Simulation summary

With WC, we obtain for AgCd2InS4 (I-42m) an energy of formation of -0.55 eV/atom.
With HSE06, we obtain for Fe7Ga intermetallic (I4/mmm, No. 139) a density of states within about 0.2 eV of the Fermi level of 0.387 states/eV per atom, a spin polarisation near the Fermi level of -40.01 %, an elastic constant C11 of 133.6 GPa, an elastic constant C12 of 148.7 GPa, an elastic constant C13 of 107.5 GPa and an elastic constant C33 of 150.7 GPa.
With HSE06, we obtain for V2GaC MAX phase a theoretical band gap of 0.00 eV.
Calculations on Ba2N2H (C2/c, No. 15) (+2% biaxial strain in the (001) plane) with PBEsol yield a volume of 20.3 Å³/atom.
With r²SCAN, we obtain for the niobium germanide Nb7Ge (Pm-3, No. 200) a lowest optical phonon at the zone centre (negative if imaginary) of 120.5 cm⁻¹.
With r²SCAN, we obtain for ZrTeHBr (R3m, No. 160) (remark: doubtful: it includes the strain energy of another functional's geometry) an energy of formation of -1.17 eV/atom.
Calculations on Sr2PoS (P4/mmm, No. 123) with r²SCAN yield a theoretical band gap of 2.25 eV.
With HSE06, we obtain for strontium aluminum niobate (Sr2AlNbO6) (I4/m, No. 87) (-1.2% uniaxial strain along [110]) a theoretical smallest direct gap of 4.577 eV.
With GFN1-xTB (tight binding), we obtain for In2GaAlP4 (P3m1) a lowest optical phonon at the zone centre (negative if imaginary) of 40.87 cm⁻¹.
With mBJ, we obtain for Cd3BeSeTe3 (Pmm2) a hole mass (harmonic mean over directions) of 0.348 m_e.
Calculations on molybdenum dinitride (MoN2) (P-6m2, No. 187) (+2.25% biaxial strain in the (0001) plane) with M11 yield a theoretical band gap of 4.79 eV.
With PBEsol, we obtain for the niobium titanium molybdenum silicide NbTiMo2Si4 (Pm, No. 6) an energy of formation of -0.54 eV/atom.
With LDA, we obtain for B2PAs (P-4m2, No. 115) (at 8 GPa) a lowest optical phonon at the zone centre (negative if imaginary) of 248.5 cm⁻¹.
With r²SCAN+SOC, we obtain for Nb7Pt (P4/mmm) (remark: doubtful: the average over energy may be far from the value at the Fermi level itself, and can even change the other way) a density of states within about 0.2 eV of the Fermi level of 0.708 states/eV per atom.
With HSE06, we obtain for Li2TlPO4 (I-42m) (-1.5% uniaxial strain along [100]) a theoretical smallest direct gap of 4.484 eV, an energy relative to the unstrained cell of 0.217 meV/atom and a uniaxial stress, positive in tension of -0.395 GPa.
Calculations on Rh3Al5 (Cmm2) with SOGGA yield a volume of 14.0 Å³/atom.
With HSEsol, we obtain for cubic magnesium germanide a theoretical smallest direct gap of 1.752 eV. As measured, it has a smallest direct gap of 1.6 eV (fluorite, Γ15 to Γ1 transition, from optical spectra).
With LDA, we obtain for the potassium lithium platinum oxide K2Li2PtO4 (C2/m, No. 12) (remark: doubtful) a mean electron mass of 4.78 m_e.
With MS1, we obtain for TiNb2 intermetallic (Cmmm, No. 65) a density of states within about 0.2 eV of the Fermi level of 1.571 states/eV per atom.
With WC, we obtain for CsKAgSb (P21/m) (remark: doubtful: it includes the strain energy of another functional's geometry) an energy of formation of -0.38 eV/atom.
With r²SCAN, we obtain for InAl6Sb3As4 (C2/m, No. 12) (at 8 GPa) a volume of 19.3 Å³/atom.
Calculations on CaLaPrZn intermetallic (I4/mmm, No. 139) with PBEsol+SOC yield a density of states within about 0.2 eV of the Fermi level of 2.903 states/eV per atom, a largest spin moment on one atom of 2.082 μB and a largest orbital moment on one atom, in size of 1.664 μB.
With PET-OMat-S (machine-learned potential), we obtain for the yttrium cobalt germanide Y2CoGe (Amm2, No. 38) an energy of formation of -0.55 eV/atom.
Calculations on TaAgCo4 intermetallic (F-43m, No. 216) with r²SCAN yield a net moment of 0.97 μB/atom.
With PET-OMAD-S (machine-learned potential), we obtain for Mg3GaN (Pm-3m) a longitudinal speed of sound in a polycrystal of 6.332 km/s, a transverse speed of sound in a polycrystal of 3.695 km/s and an elastic Debye temperature of 488.2 K.
With PET-OMat-S (machine-learned potential), we obtain for Sc2LaNi intermetallic (P4mm, No. 99) a lowest optical phonon at the zone centre (negative if imaginary) of 65.73 cm⁻¹.
With LC-ωPBE, we obtain for full-Heusler TaFe2Al (Fm-3m) (at 8 GPa) a theoretical smallest direct gap of 6.484 eV.
Calculations on CaPdZnGa2 intermetallic (I-4m2, No. 119) with PET-OMat-S (machine-learned potential) (remark: without LO-TO splitting) yield a top optical phonon of 204 cm-1.
Calculations on the rubidium potassium tungsten sulfide Rb2KWS4 (I-42m, No. 121) with HSE06 yield a theoretical band gap of 0.00 eV.
With HSE06+D3(BJ), we obtain for ordered InTe0.5Se0.5 (P1, No. 1) a volume of 27.5 Å³/atom.
With HSE06, we obtain for the calcium ruthenium nickel oxide CaRuNiO6 (P312, No. 149) a volume of 11.9 Å³/atom.
Calculations on In5GaP4Sb2 (C222) with r²SCAN yield a lowest optical phonon at the zone centre (negative if imaginary) of 46.69 cm⁻¹.